Calculated properties

Formula, Space group, System, Method, Result, experimental value
Ga2AlAs3, P3m1, on the lattice of Ga2AlP3, PW91, theoretical energy band gap 1.29 eV, -
monoclinic AlB2N2P, "Cm, no. 8", -, PET-OMat-S (machine-learned potential), formation energy from the elements -0.61 eV atom⁻¹, -
monoclinic SnAg2Au3, "C2/m, no. 12", -2.4% biaxial strain in the (001) plane, LDA, density of states N(E) averaged over approximately E_F ± 0.2 eV 0.201 states/eV per atom; half-trace of the in-plane stress tensor (compression negative) -6.858 GPa, -
B1 cadmium(II) telluride, -, -, PBE, ρ_calc 6.919 g/cm³; average nearest-neighbor distance 3.065 angstrom; cell parameter a 6.131 angstrom; mean Cd-site bond distance (CN = 6) 3.065 angstrom, "CdTe (cubic, F-43m): density 5.85 g/cm³"
InAgI2, -, "sheet, +1.6% uniaxial strain along a shortest lattice vector", HSE06@PBE, theoretical smallest valence-to-conduction band gap at the same k-point 2.910 eV, -
Sc2InGaAl2N6, C2, -, PET-MAD-S 1.6+D3(BJ) (machine-learned potential), formation energy from the elements -1.23 eV atom⁻¹, -
WMoO6, Cmm2, started as Cmm2 (form 1), r²SCAN, cell parameter a 10.72 angstrom; b 10.74 angstrom; lattice parameter c 3.912 angstrom; ρ_calc 5.540 g/cm³; average nearest-neighbor distance 1.774 angstrom; minimum W–neighbor distance d_min 1.782 angstrom, -
wurtzite-derived zinc silicon nitride, -, -, r²SCAN, average volume per atom 10.3 Å³/atom, -